Calculated properties

[DFT (r2SCAN)] MgGa2HfO6 (R3): E_form = -2.8 eV per atom
[hybrid DFT (HSE06)] orthorhombic MnFe3Co2 (010) surface (Cmmm, #65), film thickness 6.0 Å (remark: doubtful): work function = 4.8 eV